{"compound": "TaRh2Ni", "space_group": "P4/mmm", "method": "PBEsol", "density of states within about 0.2 eV of the Fermi level [states/eV per atom]": 0.839, "mean Fermi velocity [10⁵ m/s]": 2.760, "shear modulus (Hill average) [GPa]": 136.4, "Young's modulus (Hill average) [GPa]": 351.2, "elastic constant C11 [GPa]": 403.5, "elastic constant C12 [GPa]": 196.9}
{"compound": "Ca2MnO3", "space_group": "Immm", "method": "PBEsol", "net magnetic moment [μB/atom]": 0.51}
{"compound": "Ni3Ga", "space_group": "Pm-3m", "method": "HISS", "calculated band gap [eV]": 0.00, "measured": "band gap = 0 eV (Cu3Au type, a metal, no gap)"}
{"compound": "Hf2Zr2Al3", "space_group": "P6/mmm", "method": "HISS", "remark": "without LO-TO splitting", "highest zone-center phonon frequency [cm-1]": 412}
{"compound": "AgY2Sc", "space_group": "P4/mmm", "method": "HSE06", "bulk modulus [GPa]": 51}
{"compound": "Ti2WNbRu4", "space_group": "P4/mmm", "method": "MACE-MPA-0 (machine-learned potential)", "remark": "doubtful: the cell is unstable against strain in DFT", "bulk modulus [GPa]": 219}
{"compound": "La3Y3Au4Zn2", "space_group": "I4/mmm", "method": "HSE06", "volume [Å³/atom]": 25.2}
{"compound": "AuAlS2", "space_group": "R-3m", "method": "mBJ", "mean electron effective mass [m_e]": 0.36}